Compound	System	Method	Remark	Si 2p3/2 binding energy (referenced to the vacuum level of the adsorbate-free surface, calibrated to one measured line) [eV]	Si 2p3/2 BE shift from the substrate signal [eV]	Initial-state contribution to the substrate-referenced silicon 2p3/2 binding-energy shift [eV]	Core-hole screening contribution to the Si 2p3/2 BE shift relative to the substrate signal [eV]
bare Si(100), with buckled dimers (p(2×2))	Si atom (bonded to 4 O) of intact adsorbed Si(OEt)4, coverage 0.85 per nm²	r²SCAN ΔSCF on r²SCAN+rVV10 geometries	its lab check passed, but had no case like this; at best metastable, as a reacted form is lower	108.40	4.16	2.08	2.08